Calculated properties

[DFT (r2SCAN)] double perovskite Cs2NaYBr6: density = 3.915 g/cm³, mean distance to the nearest neighbour = 3.036 Å, lattice constant a = 11.33 Å, mean distance from the Br site to its 2 nearest neighbours = 2.832 Å; vs measured: a = 11.301 Å (elpasolite (cubic K2NaAlF6 type), powder X-ray diffraction); Cs2NaYBr6 (Fm-3m): density 3.9 g/cm³ (Ce-doped)
[DFT (r2SCAN)] In2Ge2S7 [Fd-3m]: density = 4.411 g/cm³, mean distance to the nearest neighbour = 2.454 Å, lattice constant a = 12.18 Å, mean distance from the S site to its first shell of neighbours = 2.448 Å
[DFT (r2SCAN)] B20 NiSi [P213], -1.2% uniaxial strain along [001]: density = 6.486 g/cm³, mean distance to the nearest neighbour = 2.334 Å, shortest distance from Ni to its first shell of neighbours = 2.334 Å, longest distance from Ni to its first shell of neighbours = 2.423 Å, mean transverse strain = 0.527 %; vs measured: unstrained NiSi (orthorhombic, Pnma): density 5.97 g/cm³ (calculated from X-ray lattice constants)
[DFT (r2SCAN)] NaTlO2 [R3m]: density = 7.785 g/cm³, mean distance to the nearest neighbour = 2.339 Å, lattice constant a = 3.335 Å, lattice constant c = 17.23 Å, mean distance from the Na site to its 6 nearest neighbours = 2.506 Å